DFT results

rev-vdW-DF2 gives the reaction CoCp(CO)2* → CoCp(CO)* + CO* on Co/Si-terminated CoSi(100) precovered with 5.1 I per nm² (1.56 nm² cell) a stretched Co-O bond length in the TS geometry (bond breaking) of 2.65 Å, a rigid-slab imaginary frequency at the first-order saddle point, given as a positive number of 121 1/cm, a net atomic Bader charges summed over the adsorbate in the transition state of -0.44 e and a ZPE difference between transition state and initial state of -0.06 eV. rev-vdW-DF2 gives the reaction Co(acac)2* → Co(acac)* + acac* on Co/Si-terminated CoSi2(110) (acac: acetylacetonate) a stretched Co-O bond length in the TS geometry (bond breaking) of 2.28 Å, a rigid-slab imaginary frequency at the first-order saddle point, given as a positive number of 63 1/cm, a net atomic Bader charges summed over the adsorbate in the transition state of -2.17 e and a ZPE difference between transition state and initial state of -0.04 eV.